Computed values

We ran DFT-r2SCAN on orthorhombic Fe3P2W (Pmn21, #31) and found that its magnetization μ_0M (r2SCAN) is 0.00 T.
We ran DFT-r2SCAN on hexagonal AsMn4Po3 (P-6m2, #187) and found that its magnetization μ_0M (r2SCAN) is 0.00 T.
When orthorhombic AlMnTa (Cmcm, #63) is calculated with DFT-r2SCAN, the magnetization μ_0M (r2SCAN) is 0.00 T.
We ran DFT-r2SCAN on Mn3Ir5 (Cmmm) and found that its magnetization μ_0M (r2SCAN) is 0.22 T, its magnetocrystalline anisotropy field from self-consistent r2SCAN calculations is 46.1 T, its theoretical limit of the maximum energy product (self-consistent r2SCAN) is 10 kJ/m³ and its self-consistent r2SCAN magnetic hardness parameter is 10.25.
When rhombohedral Al4Co2Mn (R-3m, #166) is calculated with DFT-r2SCAN, the magnetization μ_0M (r2SCAN) is 0.00 T.
When tetragonal Co3Pt4Sb (P4/mmm, #123) is calculated with DFT-r2SCAN, the magnetization μ_0M (r2SCAN) is 0.67 T, the magnetocrystalline anisotropy field from self-consistent r2SCAN calculations is -4.9 T, the theoretical limit of the maximum energy product (self-consistent r2SCAN) is 0 kJ/m³ and the self-consistent r2SCAN magnetic hardness parameter is 0.00.
When MnOs (Pm-3m) is calculated with DFT-r2SCAN, the magnetization μ_0M (r2SCAN) is 1.31 T.
We ran DFT-r2SCAN on hexagonal diiron phosphide (P-62m, #189) and found that its magnetization μ_0M (r2SCAN) is 1.12 T, its magnetocrystalline anisotropy field from self-consistent r2SCAN calculations is 3.5 T and its theoretical limit of the maximum energy product (self-consistent r2SCAN) is 247 kJ/m³.
When tetragonal CMn6NZn2 (P4/mmm, #123) is calculated with DFT-r2SCAN, the magnetization μ_0M (r2SCAN) is 0.54 T, the magnetocrystalline anisotropy field from self-consistent r2SCAN calculations is -4.7 T, the theoretical limit of the maximum energy product (self-consistent r2SCAN) is 0 kJ/m³ and the self-consistent r2SCAN magnetic hardness parameter is 0.00.
When triclinic Fe7O12Ru (P1, #1) is calculated with DFT-r2SCAN, the magnetization μ_0M (r2SCAN) is 0.23 T.
When YFe3 (R-3m) is calculated with DFT-r2SCAN, the magnetization μ_0M (r2SCAN) is 1.20 T.